At the HISS level, W on Hf's site in monoclinic HfO2 [P21/c] (net spin 0 μB at charge +2 and 1 μB at charge +1) (remark: such barriers missed their lab check, and real ones can be far lower) shows an E_b,n (classical, CC diagram, q = +2 before capture) of 1.43 eV and an activation barrier for capture of an electron at charge +2, Marcus model of 1.51 eV.